r2SCAN run on crystalline Zr3MoN4 on an amorphous HfO2 substrate (remark: a learned potential made the glass; this method failed its lab check) finished: effective work function (EWF) = 3.477 eV
r2SCAN+rVV10 run on MnIr(112) on Sr2B2O5(001) finished: shortest distance across the interface = 1.99 Å, interface dipole barrier = 2.14 eV
r2SCAN+rVV10 run on Pbam PbZrO3(001), distorted by relaxation, on Im-3m Fe(100) (remark: an idealized interface; this method failed its lab check) finished: inverse areal capacitance of the interface with ions held fixed = -1.3 m²/F, clamped-ion equivalent oxide thickness change ΔEOT = -0.5 Å
r2SCAN run on InGaP2(001) covered by Y2Au finished: specific interfacial energy = -1.71 J m-2
r2SCAN+rVV10 run on LuRh2(110) on Ba3MgNb2O9(11-20) (remark: this method failed a lab check: work of separation) finished: ideal work of separation = 1.68 J m-2
r2SCAN+rVV10 with HSE06 band edges run on CeO2(110)/Sb2S3(100) heterojunction finished: valence band offset of the film with respect to the substrate = -1.84 eV, conduction band offset of the film with respect to the substrate = -0.15 eV
r2SCAN run on zinc substituted for germanium or silicon at the interface of Ge grown on Si(111), areal density 1.95 × 10¹⁴ cm⁻² finished: E(Ge site, 2nd atomic layer of Ge) − E(main interface site) = 0.00 eV, ΔE vs. main interface site (Ge site, Ge interior) = -0.10 eV
HSE06 + spin-orbit coupling run on Al0.375In0.625P/AlAs interface, strained to GaAs (110) finished: conduction band offset of the second layer with respect to the first layer = -0.042 eV, valence band offset of the first layer with respect to the second layer = -0.067 eV, calculated band gap of the first layer = 2.078 eV, calculated band gap of the second layer = 1.969 eV